Simulation summary

RhV₂Te₆ [C2/m]
functional: r2SCAN+rVV10
Fermi-level density of states g(EF) in the presence of SOC: 0.25 per eV per atom

SrIrGa₆ [P4/mmm]
functional: r²SCAN
Fermi-level density of states g(EF) in the presence of SOC: 0.34 per eV per atom

Pt₆CuZn₁₀ [P3̄1m]
functional: r²SCAN
Fermi-level density of states g(EF) in the presence of SOC: 0.29 per eV per atom
cohesive energy including spin-orbit coupling: 3.31 eV per atom

MoNi3Pt [P-1]
functional: r²SCAN
Fermi-level density of states g(EF) in the presence of SOC: 1.07 per eV per atom